When a neutral tin antisite on the scandium site in Sc₃CoAl₃Sn₂ (P31m, #157) (27 atoms per supercell) is calculated with HISS, the density of states within about 0.4 eV of the Fermi level is 0.275 states/eV per atom. When Ga₂Al₁₀SiAs₅Sb₆ (Cm, #8) (large pair separation) is calculated with HSE06 hybrid DFT (remark: doubtful: it includes the strain energy of another functional's geometry), the interaction energy of the pair (negative for attraction) is 0.035 eV. When Ir₂ZnAl (P4/mmm, #123) is calculated with r2SCAN meta-GGA, the density of states within about 0.4 eV of the Fermi level is 0.264 states/eV per atom. When Mo3W5N8 (C2/m) is calculated with HSE06 hybrid DFT, the density of states within about 0.4 eV of the Fermi level is 0.267 states/eV per atom.